At the r2SCAN+rVV10 level, Ru interstitial inside the layer of free-standing monolayer 2H-MoS2 (remark: the same atoms are lower as another defect; not checked against measurements) shows a binding energy of the free neutral atom to the sheet (positive if bound) of 1.85 eV.